Q: What does PBEsol give for monoclinic BaAgCrTe3 in P2_1/m (in the ferromagnetic phase)?
A: The ΔH_f is -0.6 eV per atom.

Q: What does PBEsol give for hexagonal Zr3Co2In3 in P-62m?
A: The ΔH_f is -0.4 eV per atom.

Task: estimate the LDA result for Sb3AsSe3 in R-3m (remark: doubtful: it includes the strain energy of another functional's geometry).
Answer: ΔH_f -0.2 eV per atom

Task: estimate the BEEF-vdW result for TaNbMn in Imma (spins ferromagnetic) (remark: doubtful: it includes the strain energy of another functional's geometry).
Answer: ΔH_f 0.0 eV per atom

Task: estimate the PBEsol result for orthorhombic InB3AsPSb2 in I2_12_12_1.
Answer: ΔH_f 0.3 eV per atom

Q: What does PET-OMat-S (machine-learned potential) give for orthorhombic YRuIr in Imma?
A: The ΔH_f is -0.6 eV per atom.

Task: estimate the HSE06 result for tetragonal Cd2OSe in P4/nmm.
Answer: ΔH_f -0.8 eV per atom

Q: What does HSE06 give for rhombohedral HgInAsSe in R3m (remark: doubtful: it includes the strain energy of another functional's geometry)?
A: The ΔH_f is -0.4 eV per atom.

Q: What does LAK give for SnSiAs2 in I-42d (remark: doubtful: it relaxed to a cell whose proportions differ from the given one's by over 8%)?
A: The ΔH_f is 0.2 eV per atom.

Q: What does MS-B86bl give for Pt7Al3 in C2/m (remark: doubtful: it includes the strain energy of another functional's geometry)?
A: The ΔH_f is -0.8 eV per atom.

Task: estimate the PBEsol result for monoclinic GeGa2S4 in C2/m.
Answer: ΔH_f -0.5 eV per atom

Q: What does HSE06 give for CrB-type tantalum monoboride (remark: doubtful: it includes the strain energy of another functional's geometry)?
A: The ΔH_f is -0.9 eV per atom.

Task: estimate the rev-vdW-DF2 result for Mg4Ta4FeRu3Ni4 in P-43m (remark: doubtful: it includes the strain energy of another functional's geometry).
Answer: ΔH_f -0.2 eV per atom

Q: What does r2SCAN give for hexagonal Sc3As2Te in P6_3/mmc?
A: The ΔH_f is -1.6 eV per atom.

Task: estimate the rVV10 result for C4H4As8 in P21/c.
Answer: ΔH_f 0.2 eV per atom

Task: estimate the HSE06 result for orthorhombic Cr3Au in Cmmm (remark: not the ground state; doubtful).
Answer: ΔH_f 1.2 eV per atom

Q: What does r2SCAN give for triclinic C30H16N9 in P-1 (remark: doubtful: it includes the strain energy of another functional's geometry)?
A: The ΔH_f is 0.1 eV per atom.

Q: What does r2SCAN give for rhombohedral Ni4In2Sn in R-3m (remark: doubtful: it includes the strain energy of another functional's geometry)?
A: The ΔH_f is 0.2 eV per atom.

Q: What does optB88-vdW give for tetragonal ScPb2TaO6 in P4/mbm (remark: doubtful: it includes the strain energy of another functional's geometry)?
A: The ΔH_f is -2.7 eV per atom.

Q: What does r²SCAN-L give for AuAlF5 in P4/n (remark: doubtful: it includes the strain energy of another functional's geometry)?
A: The ΔH_f is -2.3 eV per atom.

Task: estimate the MACE-MPA-0 (machine-learned potential) result for Sn3Bi2Se6 in P-31m.
Answer: ΔH_f -0.4 eV per atom

Q: What does vdW-DF-C09 give for HfGeO4 in I41/a (remark: doubtful: it includes the strain energy of another functional's geometry)?
A: The ΔH_f is -2.8 eV per atom.

Q: What does vdW-DF-cx give for CsRb2BiO4 in I-42m?
A: The ΔH_f is -1.4 eV per atom.

Q: What does optB88-vdW give for Mo2Se3Te in P-1 (P-1 order with 41% unlike pairs) (remark: doubtful: it includes the strain energy of another functional's geometry)?
A: The ΔH_f is -0.5 eV per atom.